First-principles data

Crystal, Space group, Theory, Result
NbFeP, Pnma, r²SCAN, pressure coefficient dν/dP of the highest optical mode at Γ 2.98 cm⁻¹ per GPa; Grüneisen constant of the highest-wavenumber vibration at the Brillouin zone centre 1.81; pressure coefficient of the highest-frequency Raman mode 2.98 cm⁻¹ per GPa; min. mode Gruneisen parameter at Γ (wavenumbers over 50 cm⁻¹) 1.50; bulk modulus B under hydrostatic conditions 265 GPa
CuNa2RbO2, Pnnm, r²SCAN, pressure coefficient dν/dP of the highest optical mode at Γ 9.04 cm⁻¹ per GPa; Grüneisen constant of the highest-wavenumber vibration at the Brillouin zone centre 0.46; pressure coefficient of the highest-frequency Raman mode 10.21 cm⁻¹ per GPa; min. mode Gruneisen parameter at Γ (wavenumbers over 50 cm⁻¹) -1.07; bulk modulus B under hydrostatic conditions 34 GPa; highest zone-centre vibrational wavenumber excluding the longitudinal-optical (LO) shift 662 1/cm